## monoclinic Ga2O3, substitutional C impurity at the O site complexed with a H interstitial defect (C_{O}–H_{i}), charge 0, spin 1/2, on the O site with 3 Ga at a mean 1.91 Å, about Cs symmetry, nucleus: O with 4 Ga at 1.87 to 2.09 Å, 2.87 Å from the atom with the most spin, mean of 2 alike
hybrid DFT (HSE06) results
remark: this charge is never the stable one
integrated p spin density inside the atomic PAW sphere: 0.023 electrons